VTiBr6 (P-31m)
functional: HSE06+D3(BJ)
CBM effective mass: 1.26 m_e